crystal & system & functional & remark & result \\
\hline
antipolar orthorhombic (Pbca) ZrO2 with La on 3.12% of the cation sites, Ga on 3.12% of the cation sites and compensating vacancies on 1.56% of the O sites & stress-free, one quasi-random Zr30LaGaO63 cell & DFT-PBEsol & not checked against measurements & theoretical band-gap energy (counting any defect levels) 3.65 eV \\
GaN in the layered hexagonal phase, with the layers constrained to be flat & -3% biaxial strain relative to the wurtzite phase's (0001) plane & r2SCAN+rVV10 & the same calculation in HSE06 missed its lab check & theoretical band-gap energy 2.01 eV \\
w-Al$_{0.75}$Sc$_{0.25}$N with 4.17% of the anion sites occupied by C and 4.17% by O & σ = 0, single SQS configuration, Al$_{36}$Sc$_{12}$C$_{2}$N$_{44}$O$_{2}$ & r2SCAN+rVV10 & the same calculation in HSE06 missed its lab check & theoretical band-gap energy (counting any defect levels) 2.93 eV \\
titanium-doped tetragonal-phase HfO$_{2}$ (P42/nmc), doping level 3.12% of cation sites & σ = 0, single SQS configuration, Hf$_{31}$TiO$_{64}$ & DFT (LDA) & not checked against measurements & theoretical band-gap energy (counting any defect levels) 3.51 eV \\
antipolar orthorhombic (Pbca) Hf$_{0.5}$Zr$_{0.5}$O$_{2}$ doped with 6.25 cat.% Y, charge-compensated by oxygen vacancies on 1.56% of the O sites & -1% biaxial strain relative to the polar phase's (111) plane, lowest-energy orientation for this phase, one Hf$_{15}$Zr$_{15}$Y$_{2}$O$_{63}$ SQS cell & HSE06 on r2SCAN+rVV10 geometries & not checked against measurements & theoretical band-gap energy (counting any defect levels) 4.99 eV \\
polar orthorhombic HfO$_{2}$ (space group 29) with a cation-site Si fraction of 6.25% & (001) film, in-plane biaxial strain -1%, a single quasi-random Hf$_{30}$Si$_{2}$O$_{64}$ configuration & HSE06 on r2SCAN+rVV10 geometries & not checked against measurements & theoretical band-gap energy (counting any defect levels) 6.07 eV \\
Ca-doped tetragonal (P42/nmc) Hf$_{0.5}$Zr$_{0.5}$O$_{2}$ with Ca on 3.12% of cation sites and compensating vacancies on 1.56% of O sites & -2% biaxial strain relative to the polar phase's (001) plane, lowest-energy orientation for this phase, one Zr$_{16}$Hf$_{15}$CaO$_{63}$ SQS cell & HSE06 on r2SCAN+rVV10 geometries & not checked against measurements & theoretical band-gap energy (counting any defect levels) 5.56 eV \\
wurtzite AlN with La on 25% of the cation sites & stress-free, one quasi-random Al36La12N48 cell, uniform polarization reversal through the layered hexagonal structure & HSE06 on r2SCAN+rVV10 geometries & - & theoretical band-gap energy (at the transition state) 2.39 eV \\
tetragonal (P42/nmc) ZrO2 with Ge on 12.5% of the cation sites, with the dopants clustered on neighbouring sites & stress-free, Zr28Ge4O64 cell & DFT-PBEsol & not checked against measurements & theoretical band-gap energy (counting any defect levels) 3.58 eV \\
wurtzite Al$_{0.75}$Sc$_{0.25}$N alloyed with Ga at 8.33% of the cation sites & (0001)-oriented film at +3% epitaxial strain, biaxial, one Al$_{32}$Sc$_{12}$Ga$_{4}$N$_{48}$ special quasirandom structure, uniform switching through the hexagonal layered (h-BN-type) phase & HSE06 on r2SCAN+rVV10 geometries & - & theoretical band-gap energy (at the transition state) 2.99 eV \\
an antiparallel bilayer of PtS2 on HfS2 in AbC BaC stacking & sites lettered from the bottom, anions in capitals, strained to a common lattice & HSE06 on r2SCAN+rVV10 geometries & not checked against measurements & theoretical band-gap energy 1.73 eV \\
rutile TiO2 with 2 Sc for Ti and 2 Sb for Ti in 8 formula units & lowest arrangement found, stress-free, space group C2/m & DFT (LDA) & not checked against measurements & theoretical band-gap energy 1.87 eV \\
polar orthorhombic ZrO$_{2}$ containing Ce on 12.5% of the cation sites in a planar arrangement, adjacent cation planes normal to the b axis being filled in turn & Zr$_{28}$Ce$_{4}$O$_{64}$ supercell, cell shape and volume relaxed to zero stress & DFT-PBEsol & not checked against measurements & theoretical band-gap energy (counting any defect levels) 2.06 eV \\
wurtzite Al0.75Sc0.25N with Ga on 50% of the cation sites & stress-free, one quasi-random Ga24Sc12Al12N48 cell & DFT-HSE06 & this method missed its lab check & theoretical band-gap energy (counting any defect levels) 4.08 eV \\
P42/nmc-phase HfO$_{2}$ with 12.5% Ta cation substitution compensated by vacancies on 3.12% of the cation sites & σ = 0, single SQS configuration, Hf$_{27}$Ta$_{4}$O$_{64}$ & HSE06 on r2SCAN+rVV10 geometries & not checked against measurements; the tetragonal cell is distorted, and is tetragonal only on average & theoretical band-gap energy (counting any defect levels) 5.34 eV \\
wurtzite GaN with 8.33% Mg and 8.33% Zr on the cation sublattice & (0001) film, in-plane biaxial strain +2%, a single quasi-random Ga$_{40}$Mg$_{4}$Zr$_{4}$N$_{48}$ configuration & HSE06 on r2SCAN+rVV10 geometries & this method missed its lab check & theoretical band-gap energy (counting any defect levels) 2.90 eV \\
tetragonal (P42/nmc) Hf0.5Zr0.5O2 with Be on 3.12% of the cation sites and compensating vacancies on 1.56% of the O sites & clamped to the polar phase's (001) plane at +2% biaxial strain, in its own lowest orientation, one quasi-random Zr16Hf15BeO63 cell & DFT (LDA) & not checked against measurements; the tetragonal cell is distorted, and is tetragonal only on average & theoretical band-gap energy (counting any defect levels) 4.09 eV \\
HfO$_{2}$ in the polar orthorhombic Pca2_1 structure doped with Sn at 6.25% of cation sites and containing uncompensated O vacancies at 1.56% of O sites & σ = 0, single SQS configuration, Hf$_{30}$Sn$_{2}$O$_{63}$ & DFT-HSE06 & not checked against measurements & theoretical band-gap energy (counting any defect levels) 3.76 eV \\
tetragonal (P42/nmc) HfO2 with Ce on 6.25% of the cation sites & clamped to the polar phase's (001) plane at +2% biaxial strain, in its own lowest orientation, one quasi-random Hf30Ce2O64 cell & HSE06 on r2SCAN+rVV10 geometries & not checked against measurements; the tetragonal cell is distorted, and is tetragonal only on average & theoretical band-gap energy (counting any defect levels) 4.17 eV \\
wurtzite AlN alloyed with Lu at 33.3% of the cation sites & (0001) film, in-plane biaxial strain -2%, a single quasi-random Al$_{32}$Lu$_{16}$N$_{48}$ configuration & HSE06 on r2SCAN+rVV10 geometries & this method missed its lab check & theoretical band-gap energy (counting any defect levels) 4.41 eV \\
layered hexagonal (held flat) GaN with Sc on 37.5% of the cation sites & stress-free, one quasi-random Ga30Sc18N48 cell & r2SCAN+rVV10 & the same calculation in HSE06 missed its lab check & theoretical band-gap energy (counting any defect levels) 2.08 eV \\
tetragonal HfO$_{2}$ in P42/nmc with Y at 6.25% of the cation sites, compensating O vacancies at 1.56% and non-compensating O vacancies at 1.56% of the O sites & σ = 0, single SQS configuration, Hf$_{30}$Y$_{2}$O$_{62}$ & DFT-HSE06 & not checked against measurements; the tetragonal cell is distorted, and is tetragonal only on average & theoretical band-gap energy (counting any defect levels) 2.43 eV \\
(La, Ta)-codoped t-HfO$_{2}$ (P42/nmc) with dopants on 6.25% and 6.25% of cation sites, respectively & σ = 0, single SQS configuration, Hf$_{28}$La$_{2}$Ta$_{2}$O$_{64}$ & DFT-HSE06 & not checked against measurements; the tetragonal cell is distorted, and is tetragonal only on average & theoretical band-gap energy (counting any defect levels) 5.54 eV \\
NaTaO$_{3}$ (hexagonal, 4H polytype) & stress-free, space group Cc & HSE06 on r2SCAN+rVV10 geometries & not checked against measurements; the 4H hexagonal cell's phonons weren't tested & theoretical band-gap energy 4.69 eV \\
wurtzite AlN with Zn on 4.17% of the cation sites and Ti on 4.17% of the cation sites & stress-free, one quasi-random Al44Zn2Ti2N48 cell, uniform polarization reversal through the layered hexagonal structure & HSE06 on r2SCAN+rVV10 geometries & - & theoretical band-gap energy (at the transition state) 3.09 eV \\
polar orthorhombic Hf$_{0.5}$Zr$_{0.5}$O$_{2}$ (space group 29) with a cation-site Ce fraction of 12.5% & (111) film, in-plane biaxial strain -2%, a single quasi-random Hf$_{14}$Zr$_{14}$Ce$_{4}$O$_{64}$ configuration & DFT-r2SCAN & not checked against measurements & theoretical band-gap energy (counting any defect levels) 2.35 eV \\
rutile TiO2 with 1 Er for Ti and 1 F for O in 8 formula units & lowest arrangement found, stress-free, space group Cm & HSE06 on r2SCAN+rVV10 geometries & not checked against measurements; 4f levels left out & theoretical band-gap energy 3.71 eV \\
Sr$_{5}$Ti$_{4}$O$_{13}$ in the Ruddlesden-Popper structure & (001) film at +3% biaxial strain, space group Cmc21 & DFT-PBEsol & not checked against measurements & theoretical band-gap energy 2.30 eV \\
3R-stacked bilayer MoS$_{2}$ (AbA BcB) & at 2 GPa vertical pressure, sites listed from the bottom up, capitals for anions & HSE06 on r2SCAN+rVV10 geometries & not checked against measurements & theoretical band-gap energy 1.51 eV \\
wurtzite AlN with 8.33% Mg and 8.33% Hf on the cation sublattice & (0001) film, in-plane biaxial strain +3%, a single quasi-random Al$_{40}$Mg$_{4}$Hf$_{4}$N$_{48}$ configuration & HSE06 on r2SCAN+rVV10 geometries & this method missed its lab check & theoretical band-gap energy (counting any defect levels) 3.83 eV \\
rutile TiO$_{2}$ with 1 Al_Ti and 1 H_i per 8-f.u. cell & (110) epilayer commensurately strained on MoO$_{2}$, most stable atomic arrangement identified, sp. gr. P1 & HSE06 on r2SCAN+rVV10 geometries & not checked against measurements & theoretical band-gap energy 3.92 eV \\
monoclinic (P21/c) HfO2 with N on 3.12% of the anion sites and compensating vacancies on 1.56% of the O sites & stress-free, Hf32O61N2 cell & DFT-PBEsol & not checked against measurements & theoretical band-gap energy (counting any defect levels) 3.60 eV \\